Computed values

crystal  case  method  remark  mean distance from Si to 4 N neighbours (for the defect's Si) [Å]  mean distance from Al to 4 N neighbours (for the defect's Al) [Å]  net spin moment [μB]
hexagonal GaN  Al–Si defect pair (Al(Ga)–Si(Ga)), charge +1, Cs symmetry  r2SCAN  further local modes may be missing  1.783  1.903  0